Calculated properties

crystal  symmetry  case  method  remark  result  observed
rhombohedral MgCd₄S₂Te₃  R3m, rhombohedral  (11-20) surface plane, 6.6 Å film  r2SCAN  -  calculated band gap 2.04 eV  -
monoclinic YGaAl₂N₄  Pm, monoclinic  lead substitutional on gallium, 1 in 4  PBEsol  -  energy of substitution 3.76 eV  -
θ-TaN  P-6m2  -  r2SCAN  -  heat of formation -1.35 eV per atom  TaN (phase not stated): formation enthalpy = -252.3 kJ/mol (298 K)
hexagonal TiIrGe  P-62c, hexagonal  lead substitutional on germanium, 1 in 12  MACE-MPA-0 (machine-learned potential)  -  energy of substitution 1.58 eV  -
Ba2HfS2Se2  I4/mmm  -  HSE06  doubtful  direction-averaged hole mass mh (harmonic mean) 0.607 m₀  -
orthorhombic WMo₃S₆Se₂  Imm2, orthorhombic  neutral vacant selenium site, 24-atom cell, from the pure elements  SevenNet-l3i5+D3(BJ) (machine-learned potential)  -  defect formation energy 2.63 eV  -
rhombohedral Nb₂V₂C₃  R3m, rhombohedral  manganese substitutional on niobium (6-fold site), 1 in 8  HSE06  -  energy of substitution 3.96 eV  -
monoclinic FrLi₂AgS₂  C2/m, monoclinic  -  HSE06  -  heat of formation -0.92 eV per atom  -